Computed values

## bare alpha-Al2O3 (0001), surface Al atom (bonded to 5 O; 0.6 Å below the adsorbate-free surface's top heavy atom) beside reacted ZnMe2 (split into CH3Zn (on O) and CH3 (on Al)), coverage 0.73 per nm²
PBEsol ΔSCF on r2SCAN+rVV10 geometries results
remark: its lab check passed, but had no case like this; its calibration, in a metal, may not carry over; other products may be lower
binding energy Eb of the aluminum 2p3/2 level with respect to the vacuum level of the surface without adsorbates (calibrated to one measured line): 78.31 eV